Calculated properties

Compound; Case; Functional; Remark; Result
amorphous HfO₂ with 6.7 OH/nm²; "reaction [C4H9O3P]H* + HfI4 → [C4H9O3P]HfI3* + HI at a full inhibitor layer of butylphosphonic acid (bound by BuPO3H2 + OH* → PC4H10O3* + H2O; 3.3 per nm²), less one molecule per cell,, cell footprint 1.19 nm², gas pressure set to 10 Pa"; transition-state theory on r2SCAN+rVV10; "not checked against measurements; one patch of a glass that a learned potential made; with estimated vibrations"; "Arrhenius activation energy of the reaction from the adsorbed state (250 °C) 0.90 eV; log10 of the prefactor of the reaction from the adsorbed state in s⁻¹ (250 °C) 13.1; log10 of the rate constant of the reaction from the adsorbed state in s⁻¹ (250 °C) 4.5; log10 of the reverse rate constant in s⁻¹ (250 °C) 0.0; Arrhenius activation energy of desorption of the gaseous product (250 °C) 0.67 eV; log10 of the prefactor of desorption of the gaseous product in s⁻¹ (250 °C) 14.7"
methylated amorphous SiO2 (a model of SiOCH), with 2.8 Si-CH3 and 1.4 OH per nm², carrying the product of O-H* + Ru(EtCp)2 → O-Ru(EtCp)* + EtCpH; reaction Ru(EtCp)* + H2 → RuH(EtCp)* + H* (with that H on an atom that held the fragment), cell footprint 1.45 nm², gas pressure set to 10 Pa; transition-state theory on HSE06-D3(BJ)//r2SCAN+rVV10; "not checked against measurements; one patch of a glass that a learned potential made; the precursor's own reaction is doubtful; the slab may have a lower form"; "Arrhenius activation energy of the reaction from the adsorbed state (250 °C) 0.88 eV; log10 of the rate constant of the reaction from the adsorbed state in s⁻¹ (250 °C) 4.7; log10 of the reverse rate constant in s⁻¹ (250 °C) 12.9; log10 of the forward rate per site in s⁻¹, ignoring the reverse reaction (250 °C) -1.2"
amorphous Al₂O₃ with 7.2 OH/nm²; reaction O-H* + GeCl4 → O-GeCl3* + HCl, cell footprint 1.11 nm², gas pressure set to 10 Pa; transition-state theory on rev-vdW-DF2//r2SCAN+rVV10; "this method missed its lab check on sticking probabilities; includes a surface proton's move; one patch of a glass that a learned potential made; the slab has a lower form"; "Arrhenius activation energy of the reaction from the adsorbed state (250 °C) 0.13 eV; log10 of the rate constant of the reaction from the adsorbed state in s⁻¹ (250 °C) 11.2"
W(110) (clean surface); "reaction ZrCl4 → ZrCl3* + Cl* at a full inhibitor layer of (dimethylamino)trimethylsilane (bound by SiMe3(NMe2) → SiC5H14N* + ½ H2; 2.0 per nm²), less one molecule per cell,, cell footprint 1.48 nm², gas pressure set to 10 Pa"; transition-state theory on r2SCAN+rVV10; "not checked against measurements; with estimated vibrations"; "Arrhenius activation energy of the reaction from the adsorbed state (250 °C) 0.41 eV; log10 of the prefactor of the reaction from the adsorbed state in s⁻¹ (250 °C) 13.1; log10 of the rate constant of the reaction from the adsorbed state in s⁻¹ (250 °C) 9.2; log10 of the reverse rate constant in s⁻¹ (250 °C) 12.7; log10 of the forward rate per site in s⁻¹, ignoring the reverse reaction (250 °C) 4.2"
amorphous Si₃N₄ with 4.3×10¹⁴ cm⁻² NH₂ and 4.3×10¹⁴ cm⁻² NH; "reaction N-H* + HfCp(NMe2)3 → N-Hf(C5H5)(NMe2)2* + HNMe2 (HfCp(NMe2)3 = (cyclopentadienyl)tris(dimethylamido)hafnium) at a full inhibitor layer of benzotriazole (bound by benzotriazole + NH2* → C6H4N3* + NH3; 3.4 per nm²), less one molecule per cell,, cell footprint 1.16 nm², gas pressure set to 10 Pa"; transition-state theory on HSE06-D3(BJ)//r2SCAN+rVV10; "not checked against measurements; its edge-sharing tetrahedra may be unusually reactive; one patch of a glass that a learned potential made; the slab has a lower form; with estimated vibrations"; "Arrhenius activation energy of the reaction from the adsorbed state (250 °C) 1.68 eV; log10 of the rate constant of the reaction from the adsorbed state in s⁻¹ (250 °C) -7.2; log10 of the reverse rate constant in s⁻¹ (250 °C) 10.1; log10 of the reaction probability per collision (250 °C) -17.7"
bare Ru(0001); "reaction Ru(EtCp)2 → C14H17Ru* + H* (by C-H scission; Ru(EtCp)2 = bis(ethylcyclopentadienyl)ruthenium) at a full inhibitor layer of pivalic acid (bound by tBuCOOH → C5H9O2* + ½ H2; 3.8 per nm²), 1.57 nm² cell, gas at 10 Pa"; transition-state theory on r2SCAN+rVV10; "not checked against measurements; an unconfirmed saddle; the inhibitors move aside, over an unknown barrier; with estimated vibrations"; "Arrhenius activation energy of the reaction from the adsorbed state (250 °C) 0.72 eV; log10 of the prefactor of the reaction from the adsorbed state in s⁻¹ (250 °C) 12.8; log10 of the rate constant of the reaction from the adsorbed state in s⁻¹ (250 °C) 5.9; log10 of the reverse rate constant in s⁻¹ (250 °C) 8.3; log10 of the reaction probability per collision (250 °C) -7.0"
clean TiN(100); "reaction Ru(tmm)(CO)3 → Ru(tmm)(CO)2* + CO* (Ru(tmm)(CO)3 = tricarbonyl(trimethylenemethane)ruthenium) at a full inhibitor layer of trimethoxy(propyl)silane (bound by Si(nPr)(OMe)3 → SiC5H13O2* + CH3O*; 1.7 per nm²), less one molecule per cell,, cell footprint 1.78 nm², gas pressure set to 10 Pa"; transition-state theory on r2SCAN+rVV10; "not checked against measurements; with estimated vibrations"; "Arrhenius activation energy of the reaction from the adsorbed state (250 °C) 1.07 eV; log10 of the prefactor of the reaction from the adsorbed state in s⁻¹ (250 °C) 13.1; log10 of the rate constant of the reaction from the adsorbed state in s⁻¹ (250 °C) 2.8; log10 of the reverse rate constant in s⁻¹ (250 °C) 8.0; log10 of the forward rate per site in s⁻¹, ignoring the reverse reaction (250 °C) 2.8"